formula, system, theory, isotropic HFCC for ¹³C [MHz], dipolar ¹³C hyperfine coupling constant T (A∥ = a_iso + 2T) [MHz], integrated spin magnetization in the atom's Voronoi volume [electrons]
4H-silicon carbide, "sulfur incorporated on the carbon sublattice next to beryllium incorporated on the silicon sublattice, 4H polytype, charge +1, spin 1/2, on the hexagonal site of Si and the quasi-cubic site of C, about C1 symmetry, nucleus: C with 3 Si at 1.87 Å and 1 Be at 2.08 Å, with the most spin", PBEsol on HSE06 geometries, 22.9, 25.9, 0.275